Calculated properties

Formula, Space group, System, Method, Remark, Result, lab value
tetragonal HoTiGe, #129, -, r²SCAN, -, shear elastic modulus 61 GPa; Young's modulus E 151 GPa, -
LuBi3O6, R-3, -, HSE06, -, calculated smallest direct gap 3.68 eV; mass density 8.68 g/cm3; formation energy ΔE_cp relative to the most competing phases 66 meV per atom, -
Y3Pt2Ga9, Immm, -, r²SCAN+rVV10, -, V/N 18.1 Å³ per atom, -
triclinic AuSb₁₅Si₁₆Te₄₈, #1, -, r²SCAN+rVV10, -, net spin moment 0.00 Bohr magnetons per atom, -
GaTi6N4, Cmcm, -, r²SCAN, -, surface formation energy of the most favourable termination of the easiest face at the N-rich extreme 1.95 J m-2; work function of the most stable termination of the lowest-energy surface in the N-rich limit 4.18 eV, -
monoclinic Ag₂TeO₃, #14, (100) surface, "HSE06, as a correction to r²SCAN+rVV10", -, HSE06-calculated ionization energy (IE) 5.90 eV; HSE06 electron affinity 2.69 eV, -
hexagonal La₅CuBi₃, #193, (101̄2) surface, r²SCAN, perhaps lowered by a distortion, surface energy per unit area 0.77 J m-2, -
Co2SbTe, P-6m2, (10-11) surface, r²SCAN+rVV10, -, surface energy per unit area 1.03 J m-2, -
tetragonal Zn₅TeSe₄, #82, -, r²SCAN+rVV10, -, E_form -0.76 eV per atom, -
monoclinic RbBaVS₄, #11, -, evGW0 from r²SCAN, -, lowest direct quasiparticle bandgap at the evGW₀ level 3.51 eV, -
tetragonal TaFePd₆, #123, -, r²SCAN, -, maximum magnetic moment on an individual atom 3.60 Bohr magnetons; spontaneous magnetization 0.00 T; absolute spin polarisation at the Fermi level 0.00 %; magnetic energy difference ΔE = E_other − E_FM (lowest-energy other order) -42 meV per magnetic atom, -
tetragonal AgCuZnSnTe₄, #82, "neutral zinc-site vacancy, in the zinc-rich limit", r²SCAN, -, defect formation energy 1.53 eV, -
monoclinic RbBiO₂, #15, -, r²SCAN+rVV10, -, shear elastic modulus 17 GPa; Young's modulus E 44 GPa, -
orthorhombic ZnGaSnBi₃, #44, (105) surface, r²SCAN+rVV10, -, surface energy per unit area 0.51 J m-2, -
orthorhombic Zr₄FeN₂, #63, -, r²SCAN, -, shear elastic modulus 109 GPa; Young's modulus E 270 GPa, -
monoclinic YTa₃O₉, #11, -, an optimally tuned hybrid with spin-orbit coupling, -, calculated E_g 5.34 eV, -
orthorhombic LaNi₃Ge₂, #74, (101) surface, r²SCAN, "on (101), with the saddle 0.09 eV below the gas", H₂ dissociation barrier starting from the gas-phase molecule at the r2SCAN level 0 eV, -
Ti3Zn2N, P4132, (210) surface, r²SCAN, -, electron work function 3.69 eV, -
orthorhombic La₂(SeO₃)₃, #62, -, r²SCAN, -, E_form -2.04 eV per atom, formation enthalpy -2852.2 kJ/mol (298 K)
monoclinic BeSnAsP, #9, (111̄) surface, r²SCAN, may be polar, surface energy per unit area 1.03 J m-2, -
triclinic Ca₁₃Rh₂, #2, -, r²SCAN+rVV10, -, average energy of a set of vacancies 0.88 eV, -
monoclinic YSc₅N₆, #12, oxygen replacing nitrogen, a hydrogen-like model (on r²SCAN's band mass), a hydrogen-like estimate, ionisation energy of the defect's deepest level with respect to the nearer band edge (HSE06) 0.00 eV; HSE06 oxygen donor ionization energy 0.00 eV, -
α-SrSiO3, C2/c, neutral O vacancy, r²SCAN0, -, vacancy-induced change in total magnetic moment 0.00 Bohr magnetons, -
Ga7BN8, Cm, -, DD-r²SCANH with spin-orbit coupling, -, calculated E_g 3.87 eV, -